Simulation summary

With r²SCAN+rVV10 with HSE06 band edges, we obtain for the monoclinic TaS3(10-1)/cubic Si(111) contact (remark: this method failed a lab check: a barrier's change between two metals on one substrate) an n-type barrier height of 0.136 eV and a p-type barrier height of 0.980 eV. With r²SCAN+rVV10 with HSE06 band edges, we obtain for the cubic TiN(100)/tetragonal Zn3P2(001) contact (remark: this method failed a lab check: a barrier's change between two metals on one substrate) an n-type barrier height of 1.04 eV and a p-type barrier height of 0.126 eV. With r²SCAN+rVV10 with HSE06 band edges, we obtain for Au(001) on LiTaO3(10−10) (lithium niobate structure) an n-type barrier height of 2.14 eV. With r²SCAN with HSE06 band edges, we obtain for InGaAs2(001) contacted by Na (remark: this method failed a lab check: a barrier's change between two contacts on one III–V crystal; this method failed a lab check: a barrier's change between two nitrides or other such compounds on Si or Ge) an n-type barrier height of -0.268 eV and a p-type barrier height of 0.786 eV. Calculations on the tetragonal TaO2(100)/rhombohedral Ga2O3(0001) contact with r²SCAN+rVV10 with HSE06 band edges (remark: this method failed a lab check: a barrier's change between two metals on one substrate) yield an n-type barrier height of 0.279 eV and a p-type barrier height of 4.36 eV. With r²SCAN+rVV10 with HSE06 band edges, we obtain for the face-centered cubic Au(100)/B1 MgO(100) contact (remark: this method failed a lab check: a barrier's change between two metals on one substrate) an n-type barrier height of 3.65 eV and a p-type barrier height of 3.04 eV. With r²SCAN+rVV10 with HSE06 band edges, we obtain for the TiSe2–single-layer GaSe interface (remark: this method failed a lab check: a barrier's change between two contacts, against spectra) an n-type barrier height of 2.01 eV and a p-type barrier height of 0.983 eV. Calculations on Fm-3m Ag(100) on I41/amd YPO4(100), fit 2 with r²SCAN+rVV10 with HSE06 band edges (remark: this method failed a lab check: a barrier's change between two metals on one substrate) yield an n-type barrier height of 3.28 eV and a p-type barrier height of 4.59 eV. With r²SCAN+rVV10 with HSE06 band edges, we obtain for Ag(111) on NaF(001) an n-type barrier height of 4.33 eV. Calculations on Fm-3m TiN(100) on P63/mmc MoSe2(0001) with r²SCAN+rVV10 with HSE06 band edges (remark: this method failed a lab check: a barrier's change between two metals on one substrate) yield an n-type barrier height of 0.355 eV and a p-type barrier height of 1.05 eV. With r²SCAN with HSE06 band edges, we obtain for SiGe(001) contacted by Yb3Si5 an n-type barrier height of 0.309 eV and a p-type barrier height of 0.725 eV. Calculations on the trigonal TiSe2(0001)/cubic AgBr(111) contact with r²SCAN+rVV10 with HSE06 band edges (remark: this method failed a lab check: a barrier's change between two metals on one substrate) yield an n-type barrier height of 1.44 eV and a p-type barrier height of 0.503 eV. Calculations on P6/mmm YCo5(0001) on Fm-3m GeTe(111) with r²SCAN+rVV10 with HSE06 band edges (remark: this method failed a lab check: a barrier's change between two metals on one substrate) yield an n-type barrier height of 0.242 eV and a p-type barrier height of 0.0395 eV. Calculations on monolayer PtSe2 on Cu3Au(111) with r²SCAN+rVV10 with HSE06 band edges (remark: this method failed a lab check: a barrier's change between two contacts, against spectra) yield an n-type barrier height of 0.837 eV and a p-type barrier height of 0.904 eV. With r²SCAN+rVV10 with HSE06 band edges, we obtain for Ir(001) on ZnF2(110) (rutile structure) an n-type barrier height of 2.37 eV. Calculations on Fm-3m Al(111) on Pnma SrCaGe(001) with r²SCAN+rVV10 with HSE06 band edges (remark: this method failed a lab check: a barrier's change between two metals on one substrate) yield an n-type barrier height of 0.651 eV and a p-type barrier height of 0.206 eV.